DFT results

Cd3ZnSe4 in Amm2 was studied in r²SCAN (remark: without LO-TO splitting), where its highest zone-center phonon equals 195 cm⁻¹. Within r²SCAN, MoRh2 in Cmcm is found to have a volume of 14.2 Å³ per atom. Within PET-OMAD-S (machine-learned potential), La2Ge2Se in R-3m (remark: without LO-TO splitting) is found to have a highest zone-center phonon of 201 cm⁻¹. Within rev-vdW-DF2, LaTi3 in P-6m2 is found to have a density of states within about 0.2 eV of the Fermi level of 1.242 states/eV per atom. Within r²SCAN+D3(BJ), BiPS2I2 in Pm (lattice fixed to that of BiPSe2I2) is found to have a mean distance to the nearest neighbour of 2.602 Å and a mean distance from the S site to its first shell of neighbours of 2.417 Å. Within HSE, anatase-type zirconium dioxide is found to have a computed band gap of 5.57 eV. Measurements on ZrO2 (phase not stated) find a band gap of 5.8 eV (gate oxide). Within rev-vdW-DF2, W2S3Se in P3m1 is found to have a volume of 18.6 Å³ per atom. PbNbO3 in Pm-3m (lattice fixed to that of BaNbO3) was studied in r²SCAN, where its computed band gap equals 0.00 eV. BaMn2Sn2 in I4/mmm was studied in HSE, where its volume equals 27.4 Å³ per atom. Within r²SCAN, MgCuIn in F-43m is found to have a bulk modulus of 64 GPa. Within r²SCAN, BaPbSO6 in P312 is found to have an electron effective mass of 0.48 electron masses. Within MS2, InSnBi in F-43m is found to have a formation energy of 0.10 eV per atom. Cd2Zn3Te5 in I-4m2 (lattice fixed to that of Mg2Zn3Te5) was studied in r²SCAN, where its lowest optical phonon at the zone centre (negative if imaginary) equals 31.59 cm⁻¹. Within AM05, CoPt2Al4 in R-3m (-1.2% (0001) biaxial strain) is found to have a density of states within about 0.2 eV of the Fermi level of 0.184 states/eV per atom, an energy relative to the unstrained cell of 4.421 meV/atom and a mean in-plane stress, positive in tension of -4.048 GPa. Within WC, Si3Ge in Fm-3m (lattice fixed to that of Ga3Ge) is found to have a computed band gap of 0.00 eV. HFeO2 in P1 was studied in HSE, where its magnetic moment equals 0.00 μB per atom.